Computed values

rhombohedral PdCoO2 (0001)/monoclinic B4C (010) stack
functional: r2SCAN+rVV10
remark: this method failed a lab check: work of separation
work of separation per unit area: 4.87 J/m2

rhombohedral CsICl2 (01-12)/tetragonal CuInS2 (101)
functional: r2SCAN+rVV10 with HSE06 band edges
valence band offset of CsICl2 with respect to CuInS2: -1.83 eV
conduction band offset of CsICl2 with respect to CuInS2: 0.190 eV

Mg2CdO3 in No. 164
functional: r2SCAN meta-GGA
ε_inf: 3.78
lowest Γ-point optical vibrational wavenumber: 131 cm-1
highest zone-centre vibrational frequency including the LO shift: 647 cm-1

Pm-3m FeCo(110) on Fm-3m Ba2MgWO6(110)
functional: r2SCAN+rVV10 with HSE06 band edges
remark: this method failed a lab check: a barrier's change between two metals on one substrate
electron injection barrier: 0.627 eV
hole injection barrier: 3.66 eV

Cu3Au (111) on TeO2 (100) (paratellurite type)
functional: r2SCAN+rVV10
remark: this method failed a lab check: a work of adhesion's change between two substrates
interface separation energy: 0.530 J/m2
work of adhesion (capped at twice the metal surface energy): 0.535 J/m2
Young–Dupré contact angle: 132 deg

fcc Pt (111)/hexagonal Hf (0001) stack, lattice match 2
functional: r2SCAN+rVV10
work of separation per unit area: 6.20 J/m2
shortest nearest-neighbour distance across the interface: 2.51 Å
contact potential V_c: 1.21 eV

Fm-3m Pt(100) on Fm-3m MgSe(100), fit 2
functional: r2SCAN+rVV10
remark: this method failed a lab check: work of separation
work of separation per unit area: 1.78 J/m2

orthorhombic Cu3Sn (100)/TiO2 (101) [P4_2/mnm] stack
functional: r2SCAN+rVV10
shortest nearest-neighbour distance across the interface: 2.01 Å
interface dipole potential: 0.0666 eV

bilayer with InSe on top of WSTe
functional: r2SCAN+rVV10 with HSE06 band edges
remark: this method failed a lab check: barrier for holes
valence band offset of WSTe with respect to InSe: 1.76 eV

tetragonal Hf3Si2 (110) on top of cubic ZrO2 (110)
functional: r2SCAN+rVV10 with HSE06 band edges
remark: this method failed a lab check: a barrier's change between two metals on one substrate
electron injection barrier: 0.614 eV
hole injection barrier: 4.38 eV

F-43m BeS(100) on I222 Ag2BaSnS4(001), fit 2
functional: r2SCAN+rVV10
work of separation per unit area: 1.05 J/m2
shortest nearest-neighbour distance across the interface: 2.13 Å
interface dipole potential: 1.87 eV

chalcopyrite-type CuPN2 (110)/wurtz-stannite Cu2CdSiS4 (010) stack
functional: r2SCAN+rVV10
work of separation per unit area: 0.695 J/m2
shortest nearest-neighbour distance across the interface: 1.96 Å
interface dipole potential: 0.444 eV

Pm-3n Nb3Au(100) on Fm-3m PbTe(100)
functional: r2SCAN+rVV10
remark: this method failed a lab check: work of separation
work of separation per unit area: 1.89 J/m2

cubic CdS (110)/orthorhombic SrN6 (011) stack
functional: r2SCAN+rVV10
work of separation per unit area: 0.575 J/m2
shortest nearest-neighbour distance across the interface: 2.37 Å
interface dipole potential: 0.212 eV

cubic BeSe (110)/TiO2 (101) [I4_1/amd]
functional: r2SCAN+rVV10 with HSE06 band edges
valence band offset of BeSe with respect to TiO2: 2.81 eV
conduction band offset of BeSe with respect to TiO2: 2.55 eV

Cm ScAl3N4(010) [wurtzite (11-20)] on R-3c Cr2O3(01-12)
functional: r2SCAN+rVV10 with HSE06 band edges
valence band offset of ScAl3N4 with respect to Cr2O3: 0.130 eV
conduction band offset of ScAl3N4 with respect to Cr2O3: 0.625 eV